Calculated properties

rhombohedral GaRu2MgSc4 [R-3m] by r2SCAN -> Sc–Ga nearest-neighbor distance 2.83 Å, Sc–Ru nearest-neighbor distance 2.84 Å, Sc–Mg nearest-neighbor distance 2.87 Å
cubic In2Sc6O [Fm-3m] by r2SCAN -> Sc–O nearest-neighbor distance 2.25 Å, Sc–In nearest-neighbor distance 3.18 Å